MnP-type PdSn (+1.6% uniaxial strain along [010], other dimensions held) was studied in r2SCAN meta-GGA, where its calculated electronic band gap equals 0.0 eV. In the lab, unstrained PdSn (B31, Pnma) shows a band gap of 0 eV (a metal, no gap).
Within HSE06 hybrid DFT, FeNiF6 (R-3) (at 2 GPa) (remark: doubtful: the run may have ended in a false, metastable or unconverged electronic or spin state) is found to have a calculated electronic band gap of 0.0 eV.
Within DFT (PBEsol), Cu2SiSe3 (P21/c) is found to have an average volume per atom of 20 Å³/atom.
CaInSi (P63/mmc) (at 2 GPa) was studied in r2SCAN+SOC, where its average volume per atom equals 22 Å³/atom.
Within HSE06 hybrid DFT, ordered Ca₂PBr₀.₅Cl₀.₅ (No. 82) is found to have a calculated minimum direct band gap of 2.292 eV.
Ag₂FeGeSe₄ (No. 31) was studied in BLYP (remark: not the ground state), where its magnetic moment equals 0.5 μ_B/atom.
Ta₃Sc₂S₆ (No. 155) was studied in HSE06 hybrid DFT, where its calculated electronic band gap equals 0.0 eV.
KNbO3 (Pm-3m) (+3% uniaxial strain along [001]) was studied in HSE06 hybrid DFT, where its photon energy at which the absorption coefficient reaches 10 μm⁻¹ equals 3.621 eV, its optical reflectance for 589 nm light equals 15.32 %, its n(589 nm) equals 2.287, its k at 589 nm equals 0.000 and its n(193 nm) equals 2.102. Experiment gives unstrained KNbO3 (Amm2) a refractive index of 2.2912 (single crystal, at 600 nm).
Within HSE06 hybrid DFT, ordered La₄PTe₂Se₀.₅S₀.₅ (No. 12) is found to have a calculated electronic band gap of 0.0 eV.
Zr₄Mg (No. 12) was studied in DFT (PBEsol), where its heat of formation equals 0.1 eV/atom.
Within SevenNet-l3i5 (machine-learned potential), NbCoNiAl (No. 216) (-1% biaxial strain in the (001) plane) is found to have an energy relative to the unstrained structure of -0.167 meV atom⁻¹ and an average in-plane stress (σxx + σyy)/2 (tensile > 0) of 0.235 GPa.
FeNiCu₂ (No. 119) was studied in TASK, where its magnetic moment equals 1.0 μ_B/atom.
Within r2SCAN+rVV10, YCr₂AlO₆ (No. 146) is found to have an average volume per atom of 10 Å³/atom.
Cr₄MoN₃ (No. 194) was studied in HSE06 hybrid DFT (remark: not the ground state; doubtful), where its magnetic moment equals 1.3 μ_B/atom.
BaSiAs₂O₈ (No. 12) was studied in SevenNet-0 (machine-learned potential), where its heat of formation equals -2.0 eV/atom.
Within SevenNet-l3i5 (machine-learned potential), Ti4AuAl3 (P4/mmm) is found to have a compression modulus of 112 GPa.
hexagonal Gd2O3 (P-3m1) (+0.5% biaxial strain in the (10-10) plane) was studied in HSE06 hybrid DFT, where its largest atomic spin magnetic moment equals 6.844 μB.
Ta₆NiAl (No. 200) was studied in r2SCAN+rVV10, where its near-Fermi-level density of states (DOS, window half-width ≈ 0.2 eV) equals 1.268 states/eV per atom.
SrHfSe3 (Cmcm) was studied in HSE06 hybrid DFT, where its calculated electronic band gap equals 1.1 eV.
GdNbS4 (C2/c) was studied in HSE06 hybrid DFT, where its largest atomic spin magnetic moment equals 6.869 μB.
Within TM, CsRbHgTe (P4222) (remark: doubtful) is found to have an electron effective mass m* of 0.35 m₀.
Cr₂PtB₂ (No. 71) was studied in r2SCAN+rVV10 (remark: not the ground state; doubtful: it includes the strain energy of another functional's geometry), where its heat of formation equals -0.1 eV/atom.
Within B1WC, Mg₂ZnBN₃ (No. 194) is found to have a calculated electronic band gap of 2.1 eV.
Within DFT (PBEsol), CoSi₂ (cobalt disilicide) (No. 58) is found to have a near-Fermi-level density of states (DOS, window half-width ≈ 0.4 eV) of 0.455 states/eV per atom.
Within PET-MAD-S 1.6 (machine-learned potential), Ba2SrAg3In9 (Fmm2) is found to have a compression modulus of 46 GPa.
La₂YCu₃O₆ (No. 12) was studied in HSE06 hybrid DFT, where its calculated minimum direct band gap equals 4.044 eV.
Within r2SCAN+rVV10, TaS₂ (tantalum disulfide) (No. 166) (remark: doubtful: it includes the strain energy of another functional's geometry) is found to have a heat of formation of -1.2 eV/atom. Measurements on TaS2 (phase not stated) find a formation enthalpy of -84.6 kcal/mol (298 K).
Ca₂Ni₆SnC (No. 166) (-2.4% biaxial strain in the (0001) plane) was studied in DFT (PBEsol), where its average volume per atom equals 14 Å³/atom.
ZnHg2Te3 (Cmc21) was studied in PET-MAD-S 1.6+D3(BJ) (machine-learned potential), where its average volume per atom equals 32 Å³/atom.
Within r2SCAN meta-GGA, GdSbO₄ (No. 88) is found to have a lowest zone-center optical phonon frequency (negative if imaginary) of 88.16 cm-1.
Within HSE06+D3, SbAlCl₆ (No. 12) (+1% biaxial strain in the (010) plane) is found to have a distance from antimony to the furthest atom in its first coordination sphere of 2.317 Å and a strain component in the direction normal to (010) of -0.474 %.
ScCo₂C (No. 180) was studied in r2SCAN meta-GGA, where its near-Fermi-level density of states (DOS, window half-width ≈ 0.4 eV) equals 0.820 states/eV per atom.